DFT results

At the r²SCAN+D4 level, Hg3HfSe2F6 in P-3m1 shows a formation energy from the elements of -2.2 eV per atom.

According to r2SCAN meta-GGA, BaLa2ON2 in Cm has a ρ of 6.34 g cm⁻³, an energy relative to competing phases of 49 meV per atom and a cohesive energy Ec of 5.60 eV per atom.

At the HSE06 hybrid DFT level, NaAgAs2S4 in P1 shows a calculated energy gap of 1.9 eV.

At the r²SCAN+rVV10 level, Y4C2I5 in C2/m shows a maximum plasma energy ħω_p of 2.71 eV and an ωp,max/ωp,mid of 3.1.

According to r2SCAN meta-GGA, MgTiIr2 in Fm-3m has a mean atomic volume of 15 Å^3/atom.

According to r²SCAN+rVV10, YAgTe2 in P3m1 has a total (electronic + ionic) dielectric constant of 15.

At the HSE06 hybrid DFT level, Sr2Se2S in I41md shows a calculated energy gap of 1.2 eV.

According to r²SCAN+rVV10, Rb2ZrSF4 in Immm has a magnetization M of 0.0 μB/atom.

According to r²SCAN+rVV10, SnAs2Se4 in R-3m has a frequency of the lowest Γ-point optical mode of -51 cm⁻¹ and a highest zone-centre vibrational frequency including the LO shift of 229 cm⁻¹.

At the GW (G0W0 from r²SCAN) level, RhBO3 in R-3c (start: r²SCAN) shows a calculated energy gap of 2.8 eV.

At the GGA-PBEsol level, Na2LiF3 in C2/c shows a calculated energy gap of 6.7 eV.

According to r2SCAN meta-GGA, WOBr3 in C2/m (spin polarization neglected) has a formation energy from the elements of -1.1 eV per atom. When WOBr3 (phase not stated) is measured, the formation enthalpy is -527 kJ/mol (single crystal).